zinc oxide ZnO, point defect N<sub>O</sub>, 1 of 18 replaced by AM05 -> net spin moment of the cell 0.954 μB, largest spin moment on one atom 0.259 μB
C15 MgZn2 (space group Fd-3m) by PBE+D3(BJ) -> density of states within about 0.4 eV of the Fermi level 0.258 states/eV per atom